Computed values

| Compound | System | Functional | Remark | Relative energy of the most stable bound configuration found, referenced to the separated reactants [eV] | Reaction energy from the strongest-bound state located to the separated products [eV] |
|---|---|---|---|---|---|
| α-AlF3(01-12) at its sixfold site | ligand transfer F* + HCl → Cl* + HF, which hands Cl to a top Al atom (originally bonded to 6 F), 1.92 nm² cell | r2SCAN+rVV10 | not checked against measurements | -1.30 | 1.66 |